At the PBEsol level, rock-salt ZnO (Fm-3m) (-1.6% biaxial strain in the (001) plane) shows a lowest optical phonon at the zone centre (negative if imaginary) of 153.4 cm⁻¹, a mean electronic relative permittivity of 5.348, a long-wavelength refractive index (mean over directions) of 2.313 and a birefringence (extraordinary less ordinary index) of 0.002. When unstrained ZnO (wurtzite, P63mc) is measured, the electronic permittivity is 3.72 (low temperature). When unstrained ZnO (zincite, P63mc) is measured, the refractive index is 2.004 (at 589 nm, single value) and the size of the birefringence is 0.016 (at 589 nm, natural crystal, 99.63% ZnO).
At the SevenNet-0 (machine-learned potential) level, CaZrPd$_4$P$_4$ (C2/m) (remark: doubtful: it relaxed to a cell whose proportions differ from the given one's by over 8%) shows a lowest optical phonon at the zone centre (negative if imaginary) of 46.35 cm⁻¹.
At the PET-MAD-S 1.6 (machine-learned potential) level, Sc$_2$InN$_3$ (P$\bar{3}$m1) (under biaxial strain of -2.4% in the (0001) plane) shows a lowest optical phonon at the zone centre (negative if imaginary) of 140.7 cm⁻¹.
According to WC, HgBe$_2$SeTe$_2$ (I$\bar{4}$m2) (remark: doubtful) has a lowest optical phonon at the zone centre (negative if imaginary) of 36.64 cm⁻¹.